DFT (r2SCAN) gives substitutional O on an As site near the Al₂O₃/In₀.₅Ga₀.₅As(001) interface with As-terminated In₀.₅Ga₀.₅As (4.4 Å deep in In₀.₅Ga₀.₅As, interface 1, top As-terminated In₀.₅Ga₀.₅As(001)/Al₂O₃ interface) (remark: one site in one model; a metastable level in HSE06; includes a wider rearrangement of the stack; the same calculation in HSE06 missed its lab check) a 0/-1 CTL relative to the In₀.₅Ga₀.₅As VBM of 0.05 eV.